First-principles data

ordered In0.5Al1.5NP [#156] was studied in hybrid DFT (HSE06), where its formation energy equals -0.48 eV/atom.